First-principles data

* Cu2HgSnS4 in I-42m, As substituting for Cu, 1 in 8: r²SCAN substitution energy 2.6 eV
* monoclinic NbVO5 in C2/m, No. 12, point defect Mo_Nb, sublattice concentration 1/6: rVV10 substitution energy 2.6 eV
* A15 Mo3Sn, point defect Ga_Mo, sublattice concentration 1/24: r2SCAN+SOC substitution energy 1.1 eV
* L12 VCo3, point defect Ni_V, sublattice concentration 1/8: MACE-MPA-0 (machine-learned potential) substitution energy 1.4 eV
* hexagonal Y2CuAs2 in P6_3/mmc, No. 194, point defect La_Y, sublattice concentration 1/12: r²SCAN substitution energy 0.1 eV
* orthorhombic SiO2 in Ama2, No. 40, point defect S_O (site 1 of 3), sublattice concentration 1/32: r²SCAN substitution energy 3.7 eV
* monoclinic Mg3HfIn4 in C2/m, No. 12, point defect Pb_Mg (next to 4 Hf and 8 In), sublattice concentration 1/12: MS0 (remark: doubtful: it includes the strain energy of another functional's geometry) substitution energy 0.6 eV
* orthorhombic Ti2WMoTe8 in Pmm2, No. 25, point defect Nb_Mo, sublattice concentration 1/4: r2SCAN+rVV10 (remark: doubtful: it includes the strain energy of another functional's geometry) substitution energy -0.9 eV
* tetragonal Ca2Pd3Al4Ge in P-4m2, No. 115, point defect Y_Ca, sublattice concentration 1/8: GAM (remark: doubtful: it includes the strain energy of another functional's geometry) substitution energy -1.2 eV
* D019 Ti3In in P63/mmc, Sn substituting for In, 1 in 6: r2SCAN+SOC substitution energy -0.6 eV
* orthorhombic BaVO3Cl in Pnma, No. 62, point defect S_O (2-fold site), sublattice concentration 1/24: HSE06 substitution energy 3.0 eV
* tetragonal ordered Sn0.5Ge0.0625Si0.4375 in P-4, No. 81, point defect As_Sn (site 2 of 4), sublattice concentration 1/16: r2SCAN+rVV10 (remark: doubtful) substitution energy 0.3 eV
* Cd4HgS3Te2 in Cm, Se substituting for Te (next to 2 Cd and 2 Hg), 1 in 6: r2SCAN+SOC (remark: doubtful: it includes the strain energy of another functional's geometry) substitution energy -0.3 eV
* tetragonal HfCu2Si2 in I4/mmm, No. 139, point defect Pb_Si, sublattice concentration 1/10: PET-OMat-S (machine-learned potential) substitution energy 2.8 eV
* monoclinic Sc4InGaN6 in Pm, No. 6, point defect O_N (next to 1 In and 5 Sc), sublattice concentration 1/12: HSE06 (remark: doubtful: it includes the strain energy of another functional's geometry) substitution energy -2.1 eV
* trigonal Nb3V2C2N3 in P3m1, No. 156, point defect Zr_Nb (site 1 of 3), sublattice concentration 1/12: PET-OMAD-S (machine-learned potential) substitution energy 0.4 eV